K2ZnN4H8 (P-1), (11-1) surface plane by r2SCAN+rVV10 => specific surface energy 0.3 J/m^2
VS (P63/mmc) by DFT (r2SCAN) => density 4.40 g/cc, energy above the lowest-energy combination of other phases -95 meV atom⁻¹, cohesive energy 5.13 eV/atom [experiment: density = 4.89 g/cm³ (hexagonal, theoretical density)]
Ti2MnMgO6 (R3) by DFT (r2SCAN) => density 4.30 g/cc, energy above the lowest-energy combination of other phases 3 meV atom⁻¹, cohesive energy 6.16 eV/atom
In4IrBa (Pmma) by DFT (r2SCAN) => E_form -0.5 eV/atom